Calculated properties

We ran DFT-r2SCAN on rhombohedral Pd<sub>3</sub>Te<sub>8</sub> (No. 148) and found that its ratio of the second-greatest to the greatest of the three principal plasma energies is 0.67, its share of sunlight that a flat surface absorbs is 33 %, its transmittance of daylight through a film 10 nm thick is 24 %, its plasmonic quality −ε1/ε2 at 800 nm is 0.51, its reflectance at 800 nm is 64 % and its contrast of the reflectance between polarisations at 800 nm is 21 points.

When hexagonal La<sub>3</sub>Y<sub>2</sub>Bi<sub>3</sub> (No. 193) is calculated with r2SCAN+rVV10, the ratio of the second-greatest to the greatest of the three principal plasma energies is 0.59, the share of sunlight that a flat surface absorbs is 55 %, the transmittance of daylight through a film 10 nm thick is 39 %, the plasmonic quality −ε1/ε2 at 633 nm is 0.00, the reflectance at 633 nm is 40 % and the contrast of the reflectance between polarisations at 633 nm is 5 points.

When HfTa3N4 (Pm-3m) is calculated with DFT-r2SCAN, the ratio of the second-greatest to the greatest of the three principal plasma energies is 1, the share of sunlight that a flat surface absorbs is 8 %, the transmittance of daylight through a film 10 nm thick is 35 %, the plasmonic quality −ε1/ε2 at 633 nm is 5.03, the reflectance at 633 nm is 93 % and the contrast of the reflectance between polarisations at 633 nm is 0 points.

When murchisite (Cr<sub>5</sub>S<sub>6</sub>) (No. 163) is calculated with DFT-r2SCAN, the ratio of the second-greatest to the greatest of the three principal plasma energies is 0.85, the share of sunlight that a flat surface absorbs is 65 %, the transmittance of daylight through a film 10 nm thick is 52 %, the plasmonic quality −ε1/ε2 at 633 nm is 0.00, the reflectance at 633 nm is 31 % and the contrast of the reflectance between polarisations at 633 nm is 3 points.

When Ho5Tl4 (P63/mcm) is calculated with DFT-r2SCAN, the ratio of the second-greatest to the greatest of the three principal plasma energies is 0.67, the share of sunlight that a flat surface absorbs is 42 %, the plasmonic quality −ε1/ε2 at 1550 nm is 0.00, the reflectance at 1550 nm is 66 % and the contrast of the reflectance between polarisations at 1550 nm is 2 points.

We ran DFT-r2SCAN on Fe3Co4Ge2 (P-3m1) and found that its ratio of the second-greatest to the greatest of the three principal plasma energies is 1, its share of sunlight that a flat surface absorbs is 41 %, its transmittance of daylight through a film 10 nm thick is 21 %, its plasmonic quality −ε1/ε2 at 633 nm is 0.00, its reflectance at 633 nm is 55 % and its contrast of the reflectance between polarisations at 633 nm is 2 points.

We ran DFT-r2SCAN on cubic Pb<sub>4</sub>Os<sub>6</sub>O<sub>19</sub> (No. 197) and found that its ratio of the second-greatest to the greatest of the three principal plasma energies is 1, its share of sunlight that a flat surface absorbs is 65 %, its transmittance of daylight through a film 10 nm thick is 54 %, its plasmonic quality −ε1/ε2 at 633 nm is 0.00, its reflectance at 633 nm is 36 % and its contrast of the reflectance between polarisations at 633 nm is 0 points.

When Sc3Bi2Se (Fddd) is calculated with DFT-r2SCAN, the ratio of the second-greatest to the greatest of the three principal plasma energies is 0.99, the share of sunlight that a flat surface absorbs is 57 %, the transmittance of daylight through a film 10 nm thick is 33 %, the plasmonic quality −ε1/ε2 at 633 nm is 0.00, the reflectance at 633 nm is 40 % and the contrast of the reflectance between polarisations at 633 nm is 4 points.

When monoclinic GaMoO<sub>2</sub> (No. 13) is calculated with DFT-r2SCAN, the ratio of the second-greatest to the greatest of the three principal plasma energies is 0.63, the share of sunlight that a flat surface absorbs is 46 %, the transmittance of daylight through a film 200 nm thick is 0.00 %, the plasmonic quality −ε1/ε2 at 555 nm is 0.43, the reflectance at 555 nm is 56 % and the contrast of the reflectance between polarisations at 555 nm is 48 points.

When tetragonal Pd<sub>21</sub>Ge<sub>8</sub> (No. 88) is calculated with r2SCAN+rVV10, the ratio of the second-greatest to the greatest of the three principal plasma energies is 1, the share of sunlight that a flat surface absorbs is 39 %, the transmittance of daylight through a film 10 nm thick is 24 %, the plasmonic quality −ε1/ε2 at 633 nm is 0.26, the reflectance at 633 nm is 60 % and the contrast of the reflectance between polarisations at 633 nm is 2 points.

We ran DFT-r2SCAN on monoclinic Y<sub>2</sub>NiZn (No. 11) and found that its ratio of the second-greatest to the greatest of the three principal plasma energies is 0.96, its share of sunlight that a flat surface absorbs is 39 %, its transmittance of daylight through a film 10 nm thick is 29 %, its plasmonic quality −ε1/ε2 at 633 nm is 0.29, its reflectance at 633 nm is 56 % and its contrast of the reflectance between polarisations at 633 nm is 17 points.

We ran r2SCAN+rVV10 on hexagonal Sc<sub>5</sub>P<sub>3</sub> (No. 193) and found that its ratio of the second-greatest to the greatest of the three principal plasma energies is 0.67, its share of sunlight that a flat surface absorbs is 53 %, its transmittance of daylight through a film 10 nm thick is 44 %, its plasmonic quality −ε1/ε2 at 633 nm is 0.00, its reflectance at 633 nm is 43 % and its contrast of the reflectance between polarisations at 633 nm is 1 points.

When Nb2CrB2 (P4/mbm) is calculated with DFT-r2SCAN, the ratio of the second-greatest to the greatest of the three principal plasma energies is 0.88, the share of sunlight that a flat surface absorbs is 42 %, the transmittance of daylight through a film 10 nm thick is 18 %, the plasmonic quality −ε1/ε2 at 633 nm is 0.00, the reflectance at 633 nm is 55 % and the contrast of the reflectance between polarisations at 633 nm is 2 points.

We ran DFT-r2SCAN on orthorhombic Zr<sub>2</sub>PtSi<sub>2</sub> (No. 71) and found that its ratio of the second-greatest to the greatest of the three principal plasma energies is 0.87, its share of sunlight that a flat surface absorbs is 48 %, its transmittance of daylight through a film 10 nm thick is 27 %, its plasmonic quality −ε1/ε2 at 633 nm is 0.00, its reflectance at 633 nm is 49 % and its contrast of the reflectance between polarisations at 633 nm is 13 points.

We ran DFT-r2SCAN on TiNb3Al2C2 (P3m1) and found that its ratio of the second-greatest to the greatest of the three principal plasma energies is 1, its share of sunlight that a flat surface absorbs is 48 %, its transmittance of daylight through a film 200 nm thick is 0.00 %, its plasmonic quality −ε1/ε2 at 555 nm is 0.00, its reflectance at 555 nm is 43 % and its contrast of the reflectance between polarisations at 555 nm is 3 points.

We ran DFT-r2SCAN on Mg8Pb (I4/mmm) and found that its ratio of the second-greatest to the greatest of the three principal plasma energies is 0.89, its share of sunlight that a flat surface absorbs is 14 %, its transmittance of daylight through a film 10 nm thick is 21 %, its plasmonic quality −ε1/ε2 at 633 nm is 2.24, its reflectance at 633 nm is 87 % and its contrast of the reflectance between polarisations at 633 nm is 1 points.